DFT results

According to r2SCAN with a full core hole, an O atom (neighbours In at 2.09 Å (which has 5 O), In at 2.14 Å (5 O), In at 2.22 Å (5 O), In at 2.32 Å (5 O); 2.66 Å from the defect) at an O vacancy (charge +2; the missing O was bonded to 3 In; nearest metals In at 2.3 Å, In at 2.5 Å, In at 2.7 Å, Ga at 3.2 Å and Ga at 3.6 Å) in amorphous InGaZnO4 of low density (4.75 g/cm³) (remark: such values missed their lab check; a learned potential made the glass) has a change in oxygen K-edge X-ray absorption onset energy from that of the same atom without the defect of -0.11 eV and a centre-of-gravity shift of the O K-edge absorption spectrum with respect to the same atom in the defect-free cell of -0.23 eV.